zirconium (No. 194), dissolved Mo by RPBE on r²SCAN geometries (remark: the same calculation in r2SCAN missed its lab check on differences between solutes; this route is in doubt) -> activation energy for vacancy-mediated diffusion at equilibrium, referenced to the most stable site 2.49 eV